{"formula": "bare Mo(110) surface", "case": "F atom (bonded to 3 Mo of the surface) of adsorbed atomic F, coverage 0.89 per nm²", "xc": "r²SCAN ΔSCF on r²SCAN+rVV10 geometries", "remark": "its lab check passed, but had no case like this", "BE(F 1s) relative to the Fermi edge with single-line experimental calibration [eV]": 684.64}
{"formula": "dried non-crystalline SiO2 with strained, surface-exposed Si and free OH at an areal density of 1.4 nm⁻²", "case": "F atom (bonded to Hf; one of 3 alike) of intact adsorbed HfF4, coverage 0.69 per nm²", "xc": "HSE06 ΔSCF on r²SCAN+rVV10 geometries", "remark": "its lab check passed, but had no case like this; one small patch, and a learned potential made the glass; the surface is metastable, as it has a lower form; partly dissociated, with a bond stretched by over 18%; at best metastable, as a reacted form is lower", "F 1s core-level binding energy (CLBE, from the surface's pre-adsorption vacuum level, aligned to one measured peak) [eV]": 690.87}